| Compound | Space group | Method | N(E) within ~0.2 eV of E_F [states/eV per atom] |
|---|---|---|---|
| trigonal TaW₂Se₄Te₂ | P3m1 | rVV10 | 0.555 |